{"formula": "methyl-functionalized amorphous SiO₂ (model of SiOCH) with 2.8 Si-CH₃/nm² and 1.4 OH/nm²", "case": "reaction [C7H5O2]* + Ru(tmm)(CO)3 → [C7H5O2]Ru(tmm)(CO)2* + CO (Ru(tmm)(CO)3 = tricarbonyl(trimethylenemethane)ruthenium) at a full inhibitor layer of benzoic acid (bound by PhCOOH + OH* → C7H5O2* + H2O; 0.7 per nm²), 1.45 nm² cell", "xc": "HSE06-D3(BJ)//r²SCAN+rVV10", "remark": "not checked against measurements; an unconfirmed saddle; one patch of a glass that a learned potential made; the slab may have a lower form", "transition-state energy (relative to the separated reactants) [eV]": 1.27, "activation barrier (from the adsorbed state) [eV]": 1.95}